Calculated properties

According to OFR2, Be substituting for Mg in MgO2 in Pa-3 (1 in 16) has a substitutional energy of 1.52 eV.

According to DFT (LDA), Ba substituting for K in CsKO2 in C2/c (1 in 8) (remark: doubtful: it includes the strain energy of another functional's geometry) has a substitutional energy of -0.08 eV.

According to DFT (PBEsol), lithium substituting for copper (LiCu) in Cu3Ge in P63/mmc, #194 (substituted fraction x = 1/18) has a substitutional energy of -0.55 eV.

At the DFT (PBEsol) level, phosphorus substituting for nitrogen (PN) (next to 6 Nb) in ZrNb3N4 in P-6m2, #187 (substituted fraction x = 1/16) shows a substitutional energy of 3.31 eV.

According to hybrid DFT (HSE06), Cl substituting for S (next to 4 Cd) in MgCd4S2Se3 in Cm (1 in 6) (remark: doubtful) has a substitutional energy of 0.84 eV.

At the PET-OMat-S (machine-learned potential) level, lead substituting for gallium (PbGa) (site 1 of 5) in In3Ga5P2As6 in P1, #1 (substituted fraction x = 1/10) shows a substitutional energy of 1.20 eV.

According to DFT (LDA), copper substituting for gold (CuAu) (next to 11 Au and 1 Ti) in TiAu8 in I4/mmm, #139 (substituted fraction x = 1/24) (remark: doubtful: it includes the strain energy of another functional's geometry) has a substitutional energy of 0.11 eV.

According to DFT (r2SCAN), phosphorus substituting for selenium (PSe) in Sb2Se2Te in R-3m, #166 (substituted fraction x = 1/14) (remark: doubtful: it includes the strain energy of another functional's geometry) has a substitutional energy of 1.25 eV.

At the DFT (r2SCAN) level, niobium substituting for titanium (NbTi) (site 4 of 4) in HfZr2Ti5N4 in Pmm2, #25 (substituted fraction x = 1/15) shows a substitutional energy of 0.57 eV.

According to DFT (PBEsol), zirconium substituting for niobium (ZrNb) in a sheet of NbTe3 (substituted fraction x = 1/8) has a substitutional energy of -0.97 eV.

At the DFT (r2SCAN) level, Cu substituting for Zn in LaZnC in C2/m (1 in 8) shows a substitutional energy of 0.39 eV.

According to BEEF-vdW, sulfur substituting for phosphorus (SP) in Mo3P in C2, #5 (substituted fraction x = 1/8) (remark: doubtful: it includes the strain energy of another functional's geometry) has a substitutional energy of 1.10 eV.

At the hybrid DFT (HSE06) level, sulfur substituting for nitrogen (SN) in LaIr2B2N in I4/mmm, #139 (substituted fraction x = 1/5) shows a substitutional energy of 0.55 eV.

At the hybrid DFT (HSE06) level, lanthanum substituting for strontium (LaSr) in Sr2Pt4GaAl3 in C222, #21 (substituted fraction x = 1/6) (remark: doubtful: it includes the strain energy of another functional's geometry) shows a substitutional energy of -0.79 eV.

According to SevenNet-0 (machine-learned potential), sulfur substituting for oxygen (SO) in Ba2YSnO6 in Fm-3m, #225 (substituted fraction x = 1/18) has a substitutional energy of 0.74 eV.

According to DFT (PBEsol), germanium substituting for oxygen (GeO) (site 1 of 4) in CaGa4O7 in C2/c, #15 (substituted fraction x = 1/14) has a substitutional energy of 6.55 eV.

According to DFT (PBEsol), antimony substituting for gallium (SbGa) (site 1 of 2) in InGaAlP3 in Pm, #6 (substituted fraction x = 1/4) (remark: doubtful) has a substitutional energy of 2.37 eV.

At the DFT (r2SCAN) level, germanium substituting for arsenic (GeAs) (next to 4 In) in In3AlP3As in R3m, #160 (substituted fraction x = 1/6) shows a substitutional energy of 1.46 eV.

According to hybrid DFT (HSE06), lead substituting for palladium (PbPd) in PdAl2 in Fm-3m, #225 (substituted fraction x = 1/16) has a substitutional energy of 2.77 eV.

According to SevenNet-l3i5 (machine-learned potential), cesium substituting for potassium (CsK) (next to 6 Br) in K5HBr4 in I4/mmm, #139 (substituted fraction x = 1/15) has a substitutional energy of 0.15 eV.

At the mBEEF level, iron substituting for tin (FeSn) in α-SnO (substituted fraction x = 1/16) (remark: doubtful: it includes the strain energy of another functional's geometry) shows a substitutional energy of 0.51 eV.

At the DFT (LDA) level, Sb substituting for Se (site 1 of 3) in Nb2Mo2S5Se3 in P1 (1 in 6) (remark: doubtful: it includes the strain energy of another functional's geometry) shows a substitutional energy of 1.61 eV.

According to PET-MAD-S 1.6 (machine-learned potential), arsenic substituting for germanium (AsGe) (site 1 of 3) in Sr2PdNi3Ge4 in C222, #21 (substituted fraction x = 1/12) has a substitutional energy of -0.57 eV.

According to DFT (r2SCAN), bromine substituting for iodine (BrI) in AgHgSI in P212121, #19 (substituted fraction x = 1/8) has a substitutional energy of -0.23 eV.